At the PET-OMat-S (machine-learned potential) level, a wurtzite cadmium selenide(10-10) slab (t_film = 11.4 Å) shows a surface formation energy of 0.23 J m-2.
According to SevenNet-l3i5 (machine-learned potential), a rhombohedral Cd5S3Se2(11-20) slab (R3m) (t_film = 6.3 Å) has a surface formation energy of 0.33 J m-2.
According to r²SCAN, a tetragonal Ag2InGaSe4(1 0 0) slab (I-4) (t_film = 6.0 Å) has a surface formation energy of 0.59 J m-2.
At the GGA-PBEsol level, a cubic MoAl12(0 0 1) slab (Im-3) (t_film = 11.3 Å) shows a surface formation energy of 1.35 J m-2.